DFT results

| Formula | Space group | Theory | Result |
|---|---|---|---|
| LaMgFeSnO<sub>6</sub> | Pc, monoclinic | r²SCAN+U | energy of formation -2.51 eV/atom |
| V<sub>5</sub>PdPt<sub>4</sub> intermetallic | P4/mmm, tetragonal | r2SCAN | shear modulus 124 GPa; Young's modulus 310 GPa; Poisson ratio 0.25; density 13.3 g/cm³; hydrostatic bulk modulus 210 GPa; universal anisotropy index 1.1 |
| Ag<sub>2</sub>AuZn intermetallic | I4/mmm, tetragonal | r2SCAN | bulk modulus 115 GPa |
| Ca<sub>4</sub>In<sub>3</sub>Ge (calcium indium germanide) | Pmm2, orthorhombic | r2SCAN | unscreened plasma energy of free electrons 3.37 eV; least unscreened plasma energy over polarisations 1.42 eV; lowest plasmon 11.46 eV; sunlight absorbed by an opaque piece 47 %; daylight through a 10 nm film 28 %; width of hyperbolic range 0.73 eV |